Computed values

Compound	Space group	Theory	Absorption of a small sphere in water (400 to 700 nm) [μm²/μm³]	Absorption of a small sphere in water (700 to 1350 nm) [μm²/μm³]
In2Po3	Imm2	r2SCAN+rVV10	9.8	2.6
Bi2ZrSr	R-3m	r2SCAN+rVV10	14	6.7
Al10Ru2Ce	Cmcm	DFT-r2SCAN	10	3.4
RhRuY4	C2/c	DFT-r2SCAN	14	6.2
Fe2MnAl	F-43m	DFT-r2SCAN	17	7.0
ZrHfSbP	P6_3mc	DFT-r2SCAN	12	5.8
Al2Zn3	R-3m	DFT-r2SCAN	3.3	1.2
Ca3Pt3Tl2Pb	Amm2	DFT-r2SCAN	20	5.5
AlCuCaSr	R3m	r2SCAN+rVV10	57	6.9
Al7Mg2La3	R-3m	DFT-r2SCAN	12	3.8
Ga2RuCoY	I-4m2	DFT-r2SCAN	19	5.9
RhLaBa	R-3m	r2SCAN+rVV10	18	7.8
Ga4Au4Sr	P4_2/nmc	DFT-r2SCAN	16	3.6
Zn3Ag2Cu2	C2/m	DFT-r2SCAN	22	1.1
AlPtPdLa	P-6m2	DFT-r2SCAN	21	6.2
ZnRuY2	P4/mmm	DFT-r2SCAN	19	6.7